## CsCl-type NiIn
r2SCAN meta-GGA results
shear modulus: 45.8 GPa
Young's modulus (Y): 124 GPa
Poisson's coefficient ν: 0.35
calculated density: 9.54 g/cc
B: 137 GPa
Ranganathan–Ostoja-Starzewski anisotropy index: 1.5

## CaNi₁₂B₆ (R3̄m)
r2SCAN meta-GGA results
shear modulus: 104 GPa
Young's modulus (Y): 266 GPa
Poisson's coefficient ν: 0.27
calculated density: 7.12 g/cc
B: 195 GPa
Ranganathan–Ostoja-Starzewski anisotropy index: 0.12

## CoS (P63/m)
r2SCAN meta-GGA results
shear modulus: 25.4 GPa
Young's modulus (Y): 57.1 GPa
Poisson's coefficient ν: 0.13
calculated density: 4.06 g/cc
B: 25.4 GPa
Ranganathan–Ostoja-Starzewski anisotropy index: 0.04
observed: CoS (phase not stated): density = 5.45 g/cm³ (described as amorphous powder)

## SmRhSi₃ (I4mm)
r2SCAN meta-GGA results
shear modulus: 62.9 GPa
Young's modulus (Y): 162 GPa
Poisson's coefficient ν: 0.29
calculated density: 6.51 g/cc
B: 129 GPa
Ranganathan–Ostoja-Starzewski anisotropy index: 0.04

## Y₃Mg₂Au₄ (Amm2)
r2SCAN meta-GGA results
shear modulus: 27.1 GPa
Young's modulus (Y): 73.5 GPa
Poisson's coefficient ν: 0.36
calculated density: 9.22 g/cc
B: 85.5 GPa
Ranganathan–Ostoja-Starzewski anisotropy index: 0.80

## Ca4Rh7As6 (Im-3m)
r2SCAN meta-GGA results
shear modulus: 69.1 GPa
Young's modulus (Y): 174 GPa
Poisson's coefficient ν: 0.26
calculated density: 7.61 g/cc
B: 122 GPa
Ranganathan–Ostoja-Starzewski anisotropy index: 0.19

## Mn₅CuAl₆ (Cmmm)
r2SCAN meta-GGA results
shear modulus: 75.3 GPa
Young's modulus (Y): 181 GPa
Poisson's coefficient ν: 0.20
calculated density: 5.03 g/cc
B: 101 GPa
Ranganathan–Ostoja-Starzewski anisotropy index: 1.5

## HgSnAs₂ (I4̄2d)
r2SCAN+rVV10 results
shear modulus: 25.3 GPa
Young's modulus (Y): 66.2 GPa
Poisson's coefficient ν: 0.31
calculated density: 6.93 g/cc
B: 58.1 GPa
Ranganathan–Ostoja-Starzewski anisotropy index: 0.85

## HoPt₂Si₂ (P4/nmm)
r2SCAN meta-GGA results
shear modulus: 33.6 GPa
Young's modulus (Y): 94.6 GPa
Poisson's coefficient ν: 0.41
calculated density: 11.9 g/cc
B: 168 GPa
Ranganathan–Ostoja-Starzewski anisotropy index: 7.5

## CrRh₂Pt₈ (C2/m)
r2SCAN meta-GGA results
shear modulus: 96.3 GPa
Young's modulus (Y): 256 GPa
Poisson's coefficient ν: 0.33
calculated density: 18.4 g/cc
B: 245 GPa
Ranganathan–Ostoja-Starzewski anisotropy index: 0.35

## MnFeCrO₄ (P4₁22)
r2SCAN+U results
shear modulus: 63.1 GPa
Young's modulus (Y): 170 GPa
Poisson's coefficient ν: 0.34
calculated density: 4.91 g/cc
B: 180 GPa
Ranganathan–Ostoja-Starzewski anisotropy index: 0.49

## Ni₄Ta₂O₉ (P3̄c1)
r2SCAN+U results
shear modulus: 77.2 GPa
Young's modulus (Y): 204 GPa
Poisson's coefficient ν: 0.32
calculated density: 7.73 g/cc
B: 192 GPa
Ranganathan–Ostoja-Starzewski anisotropy index: 0.05